crystal	space group	theory	E_f [eV/atom]
Na3AcBi2Se6	C2/m	r2SCAN+rVV10	-1.24
Au4S	Cmme	r2SCAN+rVV10	0.01
CuTaO3	C2/m	r2SCAN meta-GGA	-2.28
MgZrTe3	P6_3/mmc	r2SCAN+rVV10	-0.79